First-principles data

ordered Mg0.25Zn0.75Te (space group I-42m) by r2SCAN and r2SCAN+rVV10 (remark: signs depend on the cell's orientation) → clamped-ion electro-optic coefficient r63 3.08 pm/V, clamped-ion electro-optic coefficient r41 3.09 pm/V
C7H5KOS (space group C2/c), mobile holes (h⁺) by r2SCAN + spin-orbit coupling (remark: The holes are so heavy that they may hop rather than move in bands, which the calculation assumes) → maximum power factor per unit relaxation time (PF/τ) at room temperature 2.9 ×10¹⁰ W/(m K² s), maximum power factor per unit relaxation time (PF/τ) at 600 K 2.9 ×10¹⁰ W/(m K² s), maximum power factor per unit relaxation time (PF/τ) at 900 K 3.2 ×10¹⁰ W/(m K² s)
InZn2PN4 (space group Pmn21) by DFT (r2SCAN) → temperature derivative of the energy gap at room temperature -0.42 meV/K, zero-point renormalisation (ZPR) of E_g -266 meV, total bandgap shift (zero-point + thermal) at room temperature -334 meV, change in band gap from 0 to 300 K -68 meV, average electronic dielectric constant 5.40
FeIn2TeO8 (space group Cmmm), at 600 K by r2SCAN+U → frequency below which phonons contribute 50% of κ_L in 100 nm grains 103 cm-1, frequency below which phonons contribute 90% of κ_L in 100 nm grains 274 cm-1